| Crystal | Space group | Theory | Formation energy [eV/atom] |
|---|---|---|---|
| Ag$_{3}$AuIn$_{8}$ | #98 | DFT-PBEsol | -0.09 |
| YTiNi | #62 | r2SCAN+rVV10 | -0.25 |
| Hg$_{2}$Cd$_{2}$S$_{2}$TeSe | #1 | DFT-r2SCAN | -0.43 |
| ZnInGaSe2Te2 | C2 | PET-OMat-S (machine-learned potential) | -0.50 |